* wurtzite GaN, pair made of a Ga vacancy defect and substitutional S on the N site (Vac_{Ga}–S_{N}), charge +1, spin 3/2, about C3v symmetry, nucleus: Ga with 4 N at 1.93 to 1.94 Å, 1.94 Å from the atom with the most spin, mean of 3 alike: PBEsol on HSE06 geometries (remark: the ground state is unsure; the isotropic part lacks core polarization) Fermi contact term for ⁶⁹Ga -29.4 MHz, b(⁶⁹Ga) (axial hf term, A∥ = a + 2b) 1.40 MHz